PET-OMat-S (machine-learned potential) gives Ga substituting for Pt in PtAg3 (P-6m2) (1 in 9) an energy of substitution of -0.43 eV.
r2SCAN meta-GGA gives lanthanum nickel silver silicide (La$_{2}$Ni$_{3}$AgSi$_{4}$) (P$\bar{4}$m2) a density of states N(E) averaged over approximately E$_{F}$ ± 0.4 eV of 0.494 states/eV per atom.